Calculated properties

| Formula | Space group | Case | Functional | Formation energy [eV per atom] |
|---|---|---|---|---|
| Cd3Pb9Se4S2Te6 | C2/m, #12 | - | PET-OMAD-S (machine-learned potential) | -0.4 |
| ZnWO4 | C2/c | sheet, 1 layer | PBE+D3(BJ) | -1.8 |